LaNpN3 (Imma) was studied in DFT (r2SCAN), where its magnetic moment per atom equals 0.00 μB/atom. La2AuIn (P4/mmm) was studied in DFT (r2SCAN), where its magnetic moment per atom equals 0.00 μB/atom. EuRhH3 (No. 221) was studied in DFT (r2SCAN), where its magnetic moment per atom equals 1.40 μB/atom. lithium metatitanate (Li2TiO3) (No. 151) was studied in DFT (r2SCAN), where its magnetic moment per atom equals 0.00 μB/atom. Within DFT (r2SCAN), KMo2Se2 (No. 187) is found to have a magnetic moment per atom of 0.00 μB/atom. Within DFT (r2SCAN), TaNbReB (No. 38) is found to have a magnetic moment per atom of 0.00 μB/atom. Within r²SCAN+rVV10, AuTlP (No. 12) is found to have a magnetic moment per atom of 0.00 μB/atom. PbB2O3F2 (No. 157) was studied in DFT (r2SCAN), where its magnetic moment per atom equals 0.00 μB/atom.